Calculated properties

RPBE at r²SCAN's lattice run on monoclinic ZrO2 in P21/c, Mg on Zr's site next to interstitial H, charge -1, C1 symmetry finished: H–O bond length at the defect = 0.999 Å, H···O distance from the defect H atom to the nearest acceptor it points toward = 1.717 Å
r2SCAN run on HfO2 in Pca21, vacancy of Hf next to interstitial H, charge -3, C1 symmetry finished: H–O bond length at the defect = 0.968 Å, H···O distance from the defect H atom to the nearest acceptor it points toward = 2.322 Å, total spin moment m_spin = 0 μB
HSE06 at r²SCAN's lattice run on α-quartz SiO2, H interstitial complexed with an Al dopant on a Si site, C1 geometry, q = 0 finished: H–O bond length at the defect = 0.976 Å, H···O distance from the defect H atom to the nearest acceptor it points toward = 2.189 Å